Simulation summary

Calculations on ScInGa2O6 [Cm] with HSE06 yield a lattice constant a of 12.73 angstrom, a lattice parameter b of 3.196 angstrom and a unit-cell parameter c of 6.059 angstrom. Calculations on a neutral Zr-on-Hf antisite defect (ZrHf) (next to 3 C and 3 N) in Zr3Hf3CN3 [Cm, monoclinic] (30-atom cell, μi = μi(pure element)) with MS1 (remark: doubtful: it includes the strain energy of another functional's geometry) yield a defect formation enthalpy ΔHf of 0.02 eV. With HSE06, we obtain for the (10-11) facet of Cu2Pt3 [R-3m, rhombohedral] (9.4-Å-thick slab) a DOS near EF (about ±0.2 eV) of 0.599 states/eV per atom. Calculations on the (100) surface of WV2O6 [P42/mnm] (9.3 Å film) with GGA-PBEsol (remark: doubtful) yield a surface energy γ of 0.95 J m⁻². With GGA-PBEsol, we obtain for Y-site Hf (HfY) in a sheet of Y2CI2 (site fraction 1/14) (remark: doubtful) a work function φ of 4.45 eV. Calculations on Sn5S6 [C2/m, monoclinic] with r²SCAN yield a formation energy from the elements of -0.45 eV atom⁻¹. Calculations on the (11-20) surface of SrBi2O6 [P-31m] (8.4 Å film) with r²SCAN yield a CBM depth below vacuum of 6.05 eV. Calculations on Zr8N3O2 [C2/m, monoclinic] with HISS yield a calculated band gap Eg of 0.00 eV.